Simulation summary

compound; symmetry; system; method; remark; effective phonon energy (charge +2, along the +2/+1 configuration coordinate) [meV]; relaxation energy (charge +1, from the geometry of charge +2) [eV]; Huang Rhys factor (charge +1, from the geometry of charge +2); effective phonon energy (charge +1, along the +2/+1 configuration coordinate) [meV]
monoclinic InGaZnO4 (IGZO); No. 10; Ga–vacancy defect pair (Ga_Zn–V_Zn), cation-ordered structure, total magnetic moment 1 μB for q = +2 and 0 μB for q = +1; DFT-r2SCAN; "one charge is never the lowest (negative U); such values missed their lab check"; 26; 1.32; 41; 28